Calculated properties

C₁₃H₁₄BrNO in P1̄; r²SCAN+rVV10; electron effective mass: 6.20 m_e
Br₄Cs₂CuI₂ in I4/mmm; r²SCAN+rVV10; electron effective mass: 0.96 m_e
1T-TiS2 in P-3m1; r²SCAN+rVV10; electron effective mass: 0.65 m_e [expt.: electron mass = 1.5 m_e (C6, single crystal, 9e+20 carriers per cm³, 298 K, n-type, Ti-rich)]
IrK₃O₅ in P3₁21; r2SCAN meta-GGA; electron effective mass: 11.00 m_e
O₂₄P₆VW₃ in P1; r²SCAN+U; electron effective mass: 5.80 m_e
ErN₂P in P2₁/m; r2SCAN meta-GGA; electron effective mass: 0.31 m_e
Al₂CaCl₈ in I4₁/acd; r²SCAN+rVV10; electron effective mass: 0.49 m_e
RbNaGeF6 in P312; r2SCAN meta-GGA; electron effective mass: 0.65 m_e
Ba₂ClF₇Zn₂ in P2₁/m; r2SCAN meta-GGA; electron effective mass: 0.55 m_e
SrAcTcN4 in P21/m; r2SCAN meta-GGA; electron effective mass: 1.40 m_e
AgCu₂S₄Ta in I4̄2m; r2SCAN meta-GGA; electron effective mass: 0.56 m_e
α-ZnP2O6 in C2/c; r2SCAN meta-GGA; electron effective mass: 0.48 m_e
RbAuBrCl2 in C2/m; r²SCAN+rVV10; electron effective mass: 0.30 m_e
MnSe₅Th₂ in C2/c; r²SCAN+rVV10; electron effective mass: 2.70 m_e
AmBiO₆Ra₂ in C2/m; r2SCAN meta-GGA; electron effective mass: 2.60 m_e
Ca2OSe in P4/nmm; r2SCAN meta-GGA; electron effective mass: 0.46 m_e